First-principles data

We ran binary-encounter-Bethe (BEB) theory on Hartree-Fock orbitals with an ωB97M-V threshold on gaseous Zr(NH2)4 (name: tetraamidozirconium) (remark: not checked against measurements; Hartree-Fock's electronic state may differ from DFT's) and found that its peak total electron-impact ionisation cross-section is 15.2 Å² and its peak position of the electron-impact ionization cross section is 76 eV.
We ran binary-encounter-Bethe (BEB) theory on Hartree-Fock orbitals with an ωB97M-V threshold on gaseous MoF(OH) (name: fluoro(hydroxo)molybdenum) (remark: not checked against measurements; Hartree-Fock's electronic state may differ from DFT's) and found that its peak total electron-impact ionisation cross-section is 7.41 Å² and its peak position of the electron-impact ionization cross section is 91 eV.
We ran binary-encounter-Bethe (BEB) theory on Hartree-Fock orbitals with an ωB97M-V threshold on gaseous InI2 (name: indium diiodide) (remark: not checked against measurements) and found that its peak total electron-impact ionisation cross-section is 14.5 Å² and its peak position of the electron-impact ionization cross section is 56 eV.
When gaseous GaCl2(PH3) (name: dichloro(phosphine)gallium) is calculated with binary-encounter-Bethe (BEB) theory on Hartree-Fock orbitals with an ωB97M-V threshold (remark: not checked against measurements), the peak total electron-impact ionisation cross-section is 13.9 Å² and the peak position of the electron-impact ionization cross section is 67 eV.
We ran binary-encounter-Bethe (BEB) theory on Hartree-Fock orbitals with an ωB97M-V threshold on gaseous Sr(OH)2 (name: dihydroxostrontium) (remark: not checked against measurements) and found that its peak total electron-impact ionisation cross-section is 7.81 Å² and its peak position of the electron-impact ionization cross section is 75 eV.
We ran binary-encounter-Bethe (BEB) theory on Hartree-Fock orbitals with an ωB97M-V threshold on gaseous PCl2Br (name: bromodichlorophosphine) (remark: not checked against measurements) and found that its peak total electron-impact ionisation cross-section is 12.8 Å² and its peak position of the electron-impact ionization cross section is 68 eV.
We ran binary-encounter-Bethe (BEB) theory on Hartree-Fock orbitals with an ωB97M-V threshold on gaseous IrH3 (name: iridium trihydride) (remark: not checked against measurements; its ionization threshold is unsure; Hartree-Fock's electronic state may differ from DFT's; may be too high, from the shift of the highest orbital) and found that its peak total electron-impact ionisation cross-section is 9.14 Å² and its peak position of the electron-impact ionization cross section is 63 eV.
We ran binary-encounter-Bethe (BEB) theory on Hartree-Fock orbitals with an ωB97M-V threshold on gaseous LaI2(OH) (name: hydroxodiiodolanthanum) (remark: not checked against measurements; Hartree-Fock's electronic state may differ from DFT's) and found that its peak total electron-impact ionisation cross-section is 17.5 Å² and its peak position of the electron-impact ionization cross section is 58 eV.
We ran binary-encounter-Bethe (BEB) theory on Hartree-Fock orbitals with an ωB97M-V threshold on gaseous SnH2Cl2 (name: dichlorodihydridotin) and found that its peak total electron-impact ionisation cross-section is 10.5 Å².
When gaseous HfCl(NMe2)2 (name: chlorobis(dimethylamido)hafnium) is calculated with binary-encounter-Bethe (BEB) theory on Hartree-Fock orbitals with an ωB97M-V threshold (remark: not checked against measurements; Hartree-Fock's electronic state may differ from DFT's), the peak total electron-impact ionisation cross-section is 22.9 Å² and the peak position of the electron-impact ionization cross section is 73 eV.
We ran binary-encounter-Bethe (BEB) theory on Hartree-Fock orbitals with an ωB97M-V threshold on gaseous SnMe3(O2CH) (name: (formato)trimethyltin) (remark: not checked against measurements) and found that its peak total electron-impact ionisation cross-section is 16.6 Å² and its peak position of the electron-impact ionization cross section is 78 eV.
When gaseous InMe(nBu) (name: butyl(methyl)indium) is calculated with binary-encounter-Bethe (BEB) theory on Hartree-Fock orbitals with an ωB97M-V threshold (remark: not checked against measurements), the peak total electron-impact ionisation cross-section is 18.3 Å² and the peak position of the electron-impact ionization cross section is 72 eV.
We ran binary-encounter-Bethe (BEB) theory on Hartree-Fock orbitals with an ωB97M-V threshold on gaseous SnF4(NHMe2) (name: (dimethylamine)tetrafluorotin) (remark: not checked against measurements) and found that its peak total electron-impact ionisation cross-section is 13.2 Å² and its peak position of the electron-impact ionization cross section is 101 eV.
When gaseous FeI2 (name: iron diiodide) is calculated with binary-encounter-Bethe (BEB) theory on Hartree-Fock orbitals with an ωB97M-V threshold (remark: not checked against measurements; its ionization threshold is unsure; Hartree-Fock's electronic state may differ from DFT's), the peak total electron-impact ionisation cross-section is 13.5 Å² and the peak position of the electron-impact ionization cross section is 56 eV.
When gaseous MnCpF (name: (cyclopentadienyl)fluoromanganese) is calculated with binary-encounter-Bethe (BEB) theory on Hartree-Fock orbitals with an ωB97M-V threshold (remark: not checked against measurements; its ionization threshold is unsure; Hartree-Fock's electronic state may differ from DFT's), the peak total electron-impact ionisation cross-section is 14.1 Å² and the peak position of the electron-impact ionization cross section is 84 eV.
When gaseous ZrI2 (name: zirconium diiodide) is calculated with binary-encounter-Bethe (BEB) theory on Hartree-Fock orbitals with an ωB97M-V threshold (remark: not checked against measurements; Hartree-Fock's electronic state may differ from DFT's), the peak total electron-impact ionisation cross-section is 15.6 Å² and the peak position of the electron-impact ionization cross section is 54 eV.